Boltzmann equation in PET-MAD, on a structure that the potential relaxed and DFT didn't predicts that ZrTiSi2O8 (I-4m2) (temperature: 300) has an average lattice thermal conductivity at 300 K from the Boltzmann transport equation with a machine-learned potential of 11.33 W/mK, a largest principal value of the lattice thermal conductivity tensor at 300 K (machine learning interatomic potential, phonon BTE) of 12.14 W/mK, a smallest principal value of the MLIP-based BTE lattice thermal conductivity tensor at 300 K of 10.93 W/mK, a lattice thermal conductivity anisotropy ratio κ_max/κ_min at 300 K (BTE, machine-learned potential) of 1.11, a directionally averaged lattice thermal conductivity κL of the isotopically pure crystal at 300 K from the phonon BTE with an ML potential of 11.44 W/mK and a mean ratio of phonon linewidth to phonon frequency at 300 K from the Boltzmann equation with MLIP force constants of 1.36 %.
Boltzmann equation in PET-MAD, on a structure that the potential relaxed and DFT didn't predicts that AgCd2InS4 (I-42m) (temperature: 300) has an average lattice thermal conductivity at 300 K from the Boltzmann transport equation with a machine-learned potential of 1.23 W/mK, a largest principal value of the lattice thermal conductivity tensor at 300 K (machine learning interatomic potential, phonon BTE) of 1.25 W/mK, a smallest principal value of the MLIP-based BTE lattice thermal conductivity tensor at 300 K of 1.21 W/mK, a lattice thermal conductivity anisotropy ratio κ_max/κ_min at 300 K (BTE, machine-learned potential) of 1.03, a directionally averaged lattice thermal conductivity κL of the isotopically pure crystal at 300 K from the phonon BTE with an ML potential of 1.24 W/mK and a mean ratio of phonon linewidth to phonon frequency at 300 K from the Boltzmann equation with MLIP force constants of 3.08 %.
Boltzmann equation in PET-MAD, on a structure that the potential relaxed and DFT didn't predicts that Y4Rh3PtBiTe3 (R3m) (temperature: 300) has an average lattice thermal conductivity at 300 K from the Boltzmann transport equation with a machine-learned potential of 1.69 W/mK, a largest principal value of the lattice thermal conductivity tensor at 300 K (machine learning interatomic potential, phonon BTE) of 1.91 W/mK, a smallest principal value of the MLIP-based BTE lattice thermal conductivity tensor at 300 K of 1.59 W/mK, a lattice thermal conductivity anisotropy ratio κ_max/κ_min at 300 K (BTE, machine-learned potential) of 1.21, a directionally averaged lattice thermal conductivity κL of the isotopically pure crystal at 300 K from the phonon BTE with an ML potential of 1.70 W/mK and a mean ratio of phonon linewidth to phonon frequency at 300 K from the Boltzmann equation with MLIP force constants of 1.68 %.
Boltzmann equation in PET-MAD, on a structure that the potential relaxed and DFT didn't predicts that CoRh3O6 (R-3) (temperature: 300) has an average lattice thermal conductivity at 300 K from the Boltzmann transport equation with a machine-learned potential of 11.12 W/mK, a largest principal value of the lattice thermal conductivity tensor at 300 K (machine learning interatomic potential, phonon BTE) of 11.71 W/mK, a smallest principal value of the MLIP-based BTE lattice thermal conductivity tensor at 300 K of 10.82 W/mK, a lattice thermal conductivity anisotropy ratio κ_max/κ_min at 300 K (BTE, machine-learned potential) of 1.08, a directionally averaged lattice thermal conductivity κL of the isotopically pure crystal at 300 K from the phonon BTE with an ML potential of 11.12 W/mK and a mean ratio of phonon linewidth to phonon frequency at 300 K from the Boltzmann equation with MLIP force constants of 1.04 %.
Boltzmann equation in PET-MAD, on a structure that the potential relaxed and DFT didn't predicts that Rh2WO6 (P42/mnm) (temperature: 300) has an average lattice thermal conductivity at 300 K from the Boltzmann transport equation with a machine-learned potential of 21.81 W/mK, a largest principal value of the lattice thermal conductivity tensor at 300 K (machine learning interatomic potential, phonon BTE) of 23.58 W/mK, a smallest principal value of the MLIP-based BTE lattice thermal conductivity tensor at 300 K of 18.27 W/mK, a lattice thermal conductivity anisotropy ratio κ_max/κ_min at 300 K (BTE, machine-learned potential) of 1.29, a directionally averaged lattice thermal conductivity κL of the isotopically pure crystal at 300 K from the phonon BTE with an ML potential of 21.96 W/mK and a mean ratio of phonon linewidth to phonon frequency at 300 K from the Boltzmann equation with MLIP force constants of 0.92 %.
Boltzmann equation in PET-MAD, on a structure that the potential relaxed and DFT didn't predicts that MgBeTe2 (Pna21) (temperature: 300) has an average lattice thermal conductivity at 300 K from the Boltzmann transport equation with a machine-learned potential of 14.31 W/mK, a largest principal value of the lattice thermal conductivity tensor at 300 K (machine learning interatomic potential, phonon BTE) of 14.94 W/mK, a smallest principal value of the MLIP-based BTE lattice thermal conductivity tensor at 300 K of 13.94 W/mK, a lattice thermal conductivity anisotropy ratio κ_max/κ_min at 300 K (BTE, machine-learned potential) of 1.07, a directionally averaged lattice thermal conductivity κL of the isotopically pure crystal at 300 K from the phonon BTE with an ML potential of 16.50 W/mK and a mean ratio of phonon linewidth to phonon frequency at 300 K from the Boltzmann equation with MLIP force constants of 0.58 %.
Boltzmann equation in PET-MAD, on a structure that the potential relaxed and DFT didn't predicts that Hg4BeTe5 (I-4) (temperature: 300) has an average lattice thermal conductivity at 300 K from the Boltzmann transport equation with a machine-learned potential of 1.12 W/mK, a directionally averaged lattice thermal conductivity κL of the isotopically pure crystal at 300 K from the phonon BTE with an ML potential of 1.12 W/mK, a mean ratio of phonon linewidth to phonon frequency at 300 K from the Boltzmann equation with MLIP force constants of 5.35 %, a proportion of lattice thermal conductivity due to interband phonon tunnelling at 300 K (Boltzmann transport, machine-learned interatomic potential) of 7.48 %, a relative contribution of four-phonon processes to the scattering of heat-carrying modes at 300 K, from the Boltzmann transport equation with a machine-learned potential of 25.3 % and a MLIP-BTE mean free path Λ50 at 50% thermal conductivity accumulation at 300 K of 141.7 nm.
Boltzmann equation in PET-MAD, on a structure that the potential relaxed and DFT didn't predicts that MgNiPd2O6 (Cmmm) (temperature: 300) has an average lattice thermal conductivity at 300 K from the Boltzmann transport equation with a machine-learned potential of 18.11 W/mK, a largest principal value of the lattice thermal conductivity tensor at 300 K (machine learning interatomic potential, phonon BTE) of 25.00 W/mK, a smallest principal value of the MLIP-based BTE lattice thermal conductivity tensor at 300 K of 13.62 W/mK, a lattice thermal conductivity anisotropy ratio κ_max/κ_min at 300 K (BTE, machine-learned potential) of 1.84, a directionally averaged lattice thermal conductivity κL of the isotopically pure crystal at 300 K from the phonon BTE with an ML potential of 18.54 W/mK and a mean ratio of phonon linewidth to phonon frequency at 300 K from the Boltzmann equation with MLIP force constants of 1.92 %.
Boltzmann equation in PET-OMat, on a structure that the potential relaxed and DFT didn't predicts that NaNi3O6 (C2/m) (temperature: 300) (remark: without scattering by spins) has an average lattice thermal conductivity at 300 K from the Boltzmann transport equation with a machine-learned potential of 9.89 W/mK, a largest principal value of the lattice thermal conductivity tensor at 300 K (machine learning interatomic potential, phonon BTE) of 15.08 W/mK, a smallest principal value of the MLIP-based BTE lattice thermal conductivity tensor at 300 K of 1.32 W/mK, a lattice thermal conductivity anisotropy ratio κ_max/κ_min at 300 K (BTE, machine-learned potential) of 11.39, a directionally averaged lattice thermal conductivity κL of the isotopically pure crystal at 300 K from the phonon BTE with an ML potential of 10.13 W/mK and a MLIP lattice thermal conductivity in the a direction at 300 K from the phonon BTE of 13.27 W/mK.
Boltzmann equation in PET-MAD, on a structure that the potential relaxed and DFT didn't predicts that Pb3O4 (P42/mbc) (temperature: 300) has an average lattice thermal conductivity at 300 K from the Boltzmann transport equation with a machine-learned potential of 1.75 W/mK, a largest principal value of the lattice thermal conductivity tensor at 300 K (machine learning interatomic potential, phonon BTE) of 2.02 W/mK, a smallest principal value of the MLIP-based BTE lattice thermal conductivity tensor at 300 K of 1.61 W/mK, a lattice thermal conductivity anisotropy ratio κ_max/κ_min at 300 K (BTE, machine-learned potential) of 1.26, a directionally averaged lattice thermal conductivity κL of the isotopically pure crystal at 300 K from the phonon BTE with an ML potential of 1.76 W/mK and a mean ratio of phonon linewidth to phonon frequency at 300 K from the Boltzmann equation with MLIP force constants of 4.50 %.
Boltzmann equation in PET-MAD, on a structure that the potential relaxed and DFT didn't gives InSb (F-43m) (temperature: 300) an average lattice thermal conductivity at 300 K from the Boltzmann transport equation with a machine-learned potential of 16.64 W/mK, a largest principal value of the lattice thermal conductivity tensor at 300 K (machine learning interatomic potential, phonon BTE) of 16.64 W/mK, a smallest principal value of the MLIP-based BTE lattice thermal conductivity tensor at 300 K of 16.64 W/mK, a lattice thermal conductivity anisotropy ratio κ_max/κ_min at 300 K (BTE, machine-learned potential) of 1.00, a directionally averaged lattice thermal conductivity κL of the isotopically pure crystal at 300 K from the phonon BTE with an ML potential of 16.74 W/mK and a mean ratio of phonon linewidth to phonon frequency at 300 K from the Boltzmann equation with MLIP force constants of 0.97 %. In the lab, it shows a thermal conductivity of 16 W/(m K) (sphalerite, 300 K).
Boltzmann equation in PET-MAD, on a structure that the potential relaxed and DFT didn't gives ZnBe4Se5 (R3m) (temperature: 300) an average lattice thermal conductivity at 300 K from the Boltzmann transport equation with a machine-learned potential of 32.21 W/mK, a largest principal value of the lattice thermal conductivity tensor at 300 K (machine learning interatomic potential, phonon BTE) of 39.15 W/mK, a smallest principal value of the MLIP-based BTE lattice thermal conductivity tensor at 300 K of 18.33 W/mK, a lattice thermal conductivity anisotropy ratio κ_max/κ_min at 300 K (BTE, machine-learned potential) of 2.14, a directionally averaged lattice thermal conductivity κL of the isotopically pure crystal at 300 K from the phonon BTE with an ML potential of 41.04 W/mK and a mean ratio of phonon linewidth to phonon frequency at 300 K from the Boltzmann equation with MLIP force constants of 0.40 %.
Boltzmann equation in PET-MAD, on a structure that the potential relaxed and DFT didn't predicts that NaCdSb (P63mc) (temperature: 300) has an average lattice thermal conductivity at 300 K from the Boltzmann transport equation with a machine-learned potential of 1.67 W/mK, a largest principal value of the lattice thermal conductivity tensor at 300 K (machine learning interatomic potential, phonon BTE) of 1.78 W/mK, a smallest principal value of the MLIP-based BTE lattice thermal conductivity tensor at 300 K of 1.61 W/mK, a lattice thermal conductivity anisotropy ratio κ_max/κ_min at 300 K (BTE, machine-learned potential) of 1.11, a directionally averaged lattice thermal conductivity κL of the isotopically pure crystal at 300 K from the phonon BTE with an ML potential of 1.67 W/mK and a mean ratio of phonon linewidth to phonon frequency at 300 K from the Boltzmann equation with MLIP force constants of 3.35 %.
Boltzmann equation in PET-MAD, on a structure that the potential relaxed and DFT didn't gives HfNb3O6 (R-3) (temperature: 300, grain: 50) an average lattice thermal conductivity at 300 K from the Boltzmann transport equation with a machine-learned potential of 8.06 W/mK, a largest principal value of the lattice thermal conductivity tensor at 300 K (machine learning interatomic potential, phonon BTE) of 9.58 W/mK, a smallest principal value of the MLIP-based BTE lattice thermal conductivity tensor at 300 K of 7.30 W/mK, a lattice thermal conductivity anisotropy ratio κ_max/κ_min at 300 K (BTE, machine-learned potential) of 1.31, a directionally averaged lattice thermal conductivity κL of the isotopically pure crystal at 300 K from the phonon BTE with an ML potential of 8.07 W/mK and a mean ratio of phonon linewidth to phonon frequency at 300 K from the Boltzmann equation with MLIP force constants of 1.33 %.
Boltzmann equation in PET-MAD, on a structure that the potential relaxed and DFT didn't predicts that CaPtO3 (Cmcm) (temperature: 300) has an average lattice thermal conductivity at 300 K from the Boltzmann transport equation with a machine-learned potential of 28.51 W/mK, a directionally averaged lattice thermal conductivity κL of the isotopically pure crystal at 300 K from the phonon BTE with an ML potential of 28.96 W/mK, a mean ratio of phonon linewidth to phonon frequency at 300 K from the Boltzmann equation with MLIP force constants of 0.71 %, a proportion of lattice thermal conductivity due to interband phonon tunnelling at 300 K (Boltzmann transport, machine-learned interatomic potential) of 0.59 %, a relative contribution of four-phonon processes to the scattering of heat-carrying modes at 300 K, from the Boltzmann transport equation with a machine-learned potential of 5.3 % and a MLIP-BTE mean free path Λ50 at 50% thermal conductivity accumulation at 300 K of 50.1 nm.
Boltzmann equation in PET-MAD, on a structure that the potential relaxed and DFT didn't gives Tl2Cu2Mo9Se11 (C2/c) (temperature: 300) an average lattice thermal conductivity at 300 K from the Boltzmann transport equation with a machine-learned potential of 0.81 W/mK, a largest principal value of the lattice thermal conductivity tensor at 300 K (machine learning interatomic potential, phonon BTE) of 0.97 W/mK, a smallest principal value of the MLIP-based BTE lattice thermal conductivity tensor at 300 K of 0.69 W/mK, a lattice thermal conductivity anisotropy ratio κ_max/κ_min at 300 K (BTE, machine-learned potential) of 1.42, a directionally averaged lattice thermal conductivity κL of the isotopically pure crystal at 300 K from the phonon BTE with an ML potential of 0.82 W/mK and a mean ratio of phonon linewidth to phonon frequency at 300 K from the Boltzmann equation with MLIP force constants of 2.03 %.